{"formula": "Li2AgNa3Sb2", "sg": "P3m1, no. 156", "xc": "r²SCAN", "remark": "doubtful: the cell and its end members may not have kept one structure", "energy of mixing from Na2LiSb and Ag2LiSb in the P63/mmc structure [meV/atom]": 5.715}